Calculated properties

DFT (r2SCAN) predicts that Cs2SrGeO4 (P2_1/m) has a cell volume per atom of 21 Å³/atom.

DFT (r2SCAN) predicts that AgBe3AlO5 (R-3m) has a ρ_calc of 4.75 g cm⁻³, an energy above the convex hull of competing phases of 23 meV/atom and a cohesive energy E_c of 5.84 eV/atom.

r2SCAN+rVV10 predicts that Sr3NiO4 (Pnma) has a ΔH_f of -2.5 eV/atom.

hybrid DFT (HSE06) predicts that GaAl2As3 (Cc) has a magnetic moment of 0.0 μB per atom.

DFT (r2SCAN) gives the (331) surface of Cr3Ga (Fm-3m) a surface energy σ of 2.1 J m-2.

r2SCAN+rVV10, for the best-conducting or the mean polarisation gives La7Te8 (Fm-3m) (wavelength: 633, thickness: 10) (remark: above a zero of ε1 at 1.45 eV that is too damped to count) a lowest plasmon energy (best-conducting or mean polarization) of 10.10 eV.

DFT (r2SCAN) predicts that Hf4C3Cl2 (P-3m1) has a ρ_calc of 9.60 g cm⁻³, an energy above the convex hull of competing phases of 13 meV/atom, a cohesive energy E_c of 7.07 eV/atom and a N(E_F) of 0.14 per eV per atom.

DFT (r2SCAN) gives Na5Nd4Si4O16F (I-4) a rigidity modulus of 43 GPa and a Young's modulus (Y) of 112 GPa.

DFT (r2SCAN) gives Ni3Pt (0001) (P6_3/mmc) a surface energy σ of 1.9 J m-2.

a learned potential, at 300 K with vibrations, on a structure that the potential relaxed and DFT didn't gives terbium orthoborate (C2/c) a finite-temperature volume V at room temperature (MLIP, vibrations included) of 11.13 Å³/atom.

hybrid DFT (HSE06) gives Al7O3(PO4)5 (P1) a calculated minimum direct energy gap of 7.16 eV.

r2SCAN, Reuss's bound at 300 K predicts that Co5Te8 (P-3m1) has a Reuss bulk modulus K_R at room temperature (r2SCAN) of 53.9 GPa.